Within r2SCAN with HSE06's shift, amorphous Si78K22 oxide (remark: a learned potential made the glass) is found to have a calculated optical gap E<sub>opt</sub> from Tauc extrapolation of 6.57 eV and a n at 633 nm of 1.470.

Within r2SCAN+rVV10, 73.9In<sub>2</sub>O<sub>3</sub>-26.1GeO<sub>2</sub> glass (mol%) (remark: a learned potential made the glass) is found to have a density ρ of 6.533 g cm⁻³, an elastic modulus of 106 GPa, an average cation CN of 5.50, an average bond distance of 2.116 Å and a formation energy of -1.78 eV/atom.